Computed values

Within MACE-MPA-0 (machine-learned potential), Sr2Ca2In2N in No. 141 is found to have an E_form of -0.59 eV atom⁻¹. Within DFT-LDA, a sheet of CuGeO3 in C2/m (1 layer) (remark: not the ground state; doubtful: it includes the strain energy of another functional's geometry) is found to have an E_form of -1.37 eV atom⁻¹. Sr3LiPd3 in No. 63 was studied in r2SCAN+SOC (remark: doubtful: it includes the strain energy of another functional's geometry), where its E_form equals -0.54 eV atom⁻¹. Within GGA-PBEsol, La2RuIr3 in No. 194 is found to have an E_form of -0.53 eV atom⁻¹. Within r2SCAN-L, Ti2WAl in No. 225 (remark: doubtful: it includes the strain energy of another functional's geometry) is found to have an E_form of -0.28 eV atom⁻¹. Hf3ZnO in No. 63 was studied in r2SCAN+D3(BJ)-ATM, where its E_form equals -1.25 eV atom⁻¹. Sr4CaZn in No. 123 was studied in PET-MAD-S 1.6 (machine-learned potential), where its E_form equals -0.05 eV atom⁻¹. TaNb2Ag6 in R-3m was studied in HSE, where its E_form equals 0.32 eV atom⁻¹. La3RhAl3Sn2 in No. 189 was studied in optPBE-vdW (remark: doubtful: it includes the strain energy of another functional's geometry), where its E_form equals -0.73 eV atom⁻¹. Ca2AlSi in No. 38 was studied in PET-OMat-S (machine-learned potential), where its E_form equals -0.41 eV atom⁻¹. Within GGA-PBEsol, Hf9Ta2NbO3 in No. 164 is found to have an E_form of -1.07 eV atom⁻¹. Within PET-OMat-S (machine-learned potential), RhNi4 in No. 139 is found to have an E_form of 0.04 eV atom⁻¹.